DFT results

compound, symmetry, theory, remark, formation energy from the elements [eV/atom]
DyHBr₂, "P6₃/mmc, #194", rVV10, -, -1.66
Li₄CaAs₂, "R3̄m, #166", GAM, doubtful: it includes the strain energy of another functional's geometry, -0.45